First-principles data

intermediate of the gas-phase reaction SiCl(CH3)3 + Si(CH3)(OSiH3)3 → Si(CH3)4 + SiCl(OSiH3)3, singlet, whose only reacting bonds are the old Si-C and the new Si-C; second reactant: a molecular model of a methyl; surface modeled: a low-k organosilicate / ωB97X-D3(BJ) / r(Si–Cl) of the scissile bond: 3.42 Å / Si-Cl Mayer bond order (bond broken by the reaction): 0.06 / r(Si–C) of the scissile bond: 1.92 Å / Si-C Mayer bond order (bond broken by the reaction): 0.89 / distance between the Si and C atoms that become bonded in the reaction: 1.98 Å / Si-C Mayer bond order (bond formed by the reaction): 0.81
TiCl$_{4}$ + Si$_{2}$H$_{6}$ → TiHCl$_{3}$ + SiH$_{3}$SiH$_{2}$Cl TS (ligand exchange, gas phase), singlet pathway / ωB97X-D3(BJ) / forming Si–Cl bond length: 2.35 Å / Si–Cl Mayer bond order (forming bond): 0.59
gaseous SiCl3I / PBE0-D3(BJ) / Si-Cl interatomic distance: 2.03 Å / Si-I interatomic distance: 2.41 Å
addition reaction MoOF$_{4}$ + SiH$_{2}$Cl$_{2}$ → Mo(SiH$_{2}$ClO)ClF$_{4}$ in the gas phase / ωB97X-D3(BJ) / Si–Cl distance in the product (broken bond): 3.46 Å / MBO of the broken Si–Cl bond in the product: 0.00 / distance between the newly bonded Mo and Cl atoms in the product: 2.29 Å / Mayer bond order of the product's new molybdenum–chlorine bond: 1.12 / distance between the newly bonded Si and O atoms in the product: 1.67 Å / Mayer bond order of the product's new silicon–oxygen bond: 0.93